According to GGA-PBEsol, a (001) slab of rubidium tetrabromoaurate(III) (P21/c) (8.7 Å film) has an ionization potential of 6.65 eV. According to DFT-LDA, Li2KF3 (100) (I4/mmm) (9.4 Å film) has an ionization potential of 7.35 eV. According to r2SCAN+D3(BJ)-ATM, the (100) surface of In4GaP2As3 (C2) (18.7 Å film) has an ionization potential of 4.74 eV. At the r2SCAN+D3(BJ) level, an ultrathin sheet of ordered HfSe1.25Te0.75 (Pm) (1 layer) shows an ionization potential of 5.17 eV. According to HSE, Cu2CaSi (11-20) (R-3m) (4.1 Å film) has an ionization potential of 3.84 eV. According to HSE12, Zn2OS (110) (I-42d) (7.0 Å film) has an ionization potential of 6.94 eV. According to GGA-PBEsol, ordered Hg0.4Zn0.6Te (11-20) (R3m) (8.8 Å film) has an ionization potential of 5.09 eV. According to r²SCAN, Sc3BC3 (110) (P4/mmm) (4.7 Å film) has an ionization potential of 3.54 eV.